DFT results

We ran r²SCAN on K on Si's site in NbSi2 in P6222 (rich limits set by the pure elements or spontaneous vacancies, ignoring other compounds) (remark: not checked against measurements) and found that its heat of solution of bulk potassium at the Nb-rich limit is 5.54 eV and its heat of solution of bulk potassium at the Si-rich limit is 6.34 eV.